Calculations on a freestanding Hf₀.₅Zr₀.₅O₂ membrane with (001) faces and 6 cation layers, derived from the monoclinic P21/c polymorph (Hf and Zr in alternate planes, 2×1 cell, bare, doped with 1 Ti for Hf per 53 Å² cell, dopants in the second cation layer at the face with the lower vacuum level before doping) with r2SCAN on r2SCAN+rVV10 geometries (remark: the same calculation in r2SCAN+rVV10 missed its lab check) yield a segregation energy relative to the slab center (negative = favorable) of -0.095 eV per Ti.